crystal & space group & case & theory & remark & DOS within ~0.4 eV of E$_{F}$ [states/eV per atom] \\
\hline
LiBa5Nb4O15 & R-3m & - & DFT (PBEsol) & - & 0.145 \\
Nb3WMo4 & P4/mmm & Bi substituting for W, 1 in 4 & DFT (PBEsol) & - & 0.680 \\
orthorhombic Sc$_{4}$Pt$_{3}$Sn & Pmm2, no. 25 & - & TM & - & 0.677 \\
TaNbMoWSe8 & Pm & - & MS2 & doubtful: the cells may differ in a second way, such as a distortion that only some of them made, so their differences needn't come from the stated change & 0.374 \\
MgZr4Cu & P4/mmm & neutral Cu vacancy, 24-atom cell & DFT-LDA & - & 0.869 \\
trigonal Zr$_{3}$Ti$_{3}$NiSb$_{2}$ & P31m, no. 157 & - & hybrid DFT (HSE06) & - & 0.616 \\
rhombohedral Hf$_{3}$Zr$_{4}$N$_{7}$ & R3, no. 146 & - & mBEEF & - & 0.325 \\
Co2PdNiTe6 & R3 & neutral Te vacancy (site 2 of 2), 30-atom cell & SG4 & - & 0.721 \\